First-principles data

With rev-vdW-DF2, we obtain for a van der Waals stack of 3 WSe2 monolayers in an AbA–CaC–AbA arrangement (sites lettered from the bottom, anions in capitals, doped by two symmetric gates, carriers at 300 K, atoms held fixed) (remark: not checked against measurements) a fractional carrier population of layer 1 from the bottom at a p-type doping of 0.3×10¹³ cm⁻² of 0.22, a fractional carrier population of layer 2 from the bottom at a p-type doping of 0.3×10¹³ cm⁻² of 0.56, a fractional carrier population of layer 3 from the bottom at a p-type doping of 0.3×10¹³ cm⁻² of 0.22, a carrier fraction in layer 1 (counted from the bottom) at 0.3×10¹³ cm⁻² electron doping of 0.23, a carrier fraction in layer 2 (counted from the bottom) at 0.3×10¹³ cm⁻² electron doping of 0.53 and a carrier fraction in layer 3 (counted from the bottom) at 0.3×10¹³ cm⁻² electron doping of 0.23.

With r2SCAN+rVV10, we obtain for a 3-layer stack of H-MoTe2 in AbA BcB AbA stacking (sites lettered from the bottom, anions in capitals, doped by two symmetric gates, carriers at 300 K, atoms held fixed) (remark: not checked against measurements) a fractional carrier population of layer 1 from the bottom at a p-type doping of 0.3×10¹³ cm⁻² of 0.19, a fractional carrier population of layer 2 from the bottom at a p-type doping of 0.3×10¹³ cm⁻² of 0.62, a fractional carrier population of layer 3 from the bottom at a p-type doping of 0.3×10¹³ cm⁻² of 0.19, a carrier fraction in layer 1 (counted from the bottom) at 0.3×10¹³ cm⁻² electron doping of 0.34, a carrier fraction in layer 2 (counted from the bottom) at 0.3×10¹³ cm⁻² electron doping of 0.32 and a carrier fraction in layer 3 (counted from the bottom) at 0.3×10¹³ cm⁻² electron doping of 0.34.